Formula	Symmetry	Theory	Result
monoclinic Cs2Tl2IrO4	C2/m, No. 12	r2SCAN+rVV10	calculated lowest direct bandgap 0.92 eV; calculated band gap with SOC 0.78 eV
tetragonal GaHfMoO6	P42nm, No. 102	HSE06	maximum absolute local magnetic moment on Mo (atomic-sphere integration) 0.53 μB
orthorhombic La2InSn	Imma, No. 74	r2SCAN	per-atom electron population of the occupied La(5d) states 2.2; occupied La 5d band center relative to the Fermi level -1.76 eV; per-atom electron population of the occupied La(4f) states 0.1; occupied La 4f band center relative to the Fermi level -1.12 eV; per-atom electron population of the occupied In(5s) states 1.2; occupied In 5s band center relative to the Fermi level -5.34 eV
hexagonal YbGaAl	P63/mmc, No. 194	r2SCAN	Yb 5d PDOS at EF (states/eV/Yb atom) 0.54; Yb 4f PDOS at EF (states/eV/Yb atom) 0.93; Ga 4s PDOS at EF (states/eV/Ga atom) 0.012; Ga 4p PDOS at EF (states/eV/Ga atom) 0.24; Al 3p PDOS at EF (states/eV/Al atom) 0.20
triclinic C22H30MgO10	P-1, No. 2	r2SCAN+rVV10	per-atom electron population of the occupied H(1s) states 0.6; occupied H 1s band centre relative to the VBM -4.87 eV; per-atom electron population of the occupied C(2p) states 2.7; occupied C 2p band centre relative to the VBM -4.78 eV; per-atom electron population of the occupied O(2p) states 4.8; occupied O 2p band centre relative to the VBM -3.61 eV
CaSn2Ge	P4/mmm	r2SCAN	per-atom electron population of the occupied Sn(5s) states 1.6; occupied Sn 5s band center relative to the Fermi level -6.95 eV; per-atom electron population of the occupied Sn(5p) states 2.7; occupied Sn 5p band center relative to the Fermi level -3.03 eV; per-atom electron population of the occupied Ge(4s) states 1.7; occupied Ge 4s band center relative to the Fermi level -7.88 eV
orthorhombic Sc6Cu2Zn	Immm, No. 71	r2SCAN	formation energy -0.20 eV/atom
monoclinic RbCu2(SO4)2(OH)·H2O	Cm, No. 8	r2SCAN+U	Neel temperature 4.2 K; mean-field transition temperature TMF 7.0 K; asymptotic Curie temperature -3.4 K; width of the magnon spectrum 4.3 meV; largest spin-wave velocity 1.3 km/s; slowest spin-wave velocity vsw 0.59 km/s
orthorhombic YIr2Al4	Pnma, No. 62	r2SCAN	minimum iridium–aluminum bond distance d_min 2.49 Å; minimum yttrium–aluminum bond distance d_min 3.00 Å
tetragonal Ir2SnSi2	I4/mmm, No. 139	r2SCAN	electric field gradient Vzz at Sn 8.22 ×10²¹ V/m²; asymmetry parameter of the electric field gradient at Sn 0.00; electric field gradient Vzz at Si -2.03 ×10²¹ V/m²; asymmetry parameter of the electric field gradient at Si 0.00
Mg3Hf2TiN6	C2/m	r2SCAN	energy above hull (E_hull) 25 meV per atom; cohesive energy (E_coh) 5.89 eV/atom; theoretical density 7.23 g cm⁻³; formation energy with SOC -1.616 eV/atom
orthorhombic ScZn2Sn2	Cmcm, No. 63	r2SCAN	formation energy -0.28 eV/atom
Na3Y(PO4)2	C2/m	r2SCAN	electric field gradient Vzz at Y -5.89 ×10²¹ V/m²; asymmetry parameter of the electric field gradient at Y 0.53; electric field gradient Vzz at P -1.99 ×10²¹ V/m²; asymmetry parameter of the electric field gradient at P 0.33
tetragonal Y2Pd4Pt2B	I4/mmm, No. 139	r2SCAN	minimum platinum–boron bond distance d_min 2.09 Å; minimum palladium–boron bond distance d_min 2.17 Å; minimum yttrium–palladium bond distance d_min 2.95 Å
monoclinic Ag4Zn	C2/m, No. 12	r2SCAN	average interband contribution to Im(ε) in the 800–2500 nm range 19
cubic Ca3Fe4P4	I-43m, No. 217	r2SCAN	average atomic basin volume of calcium from Bader analysis 13.4 Å^3; average atomic basin volume of iron from Bader analysis 12.2 Å^3; average atomic basin volume of phosphorus from Bader analysis 23.5 Å^3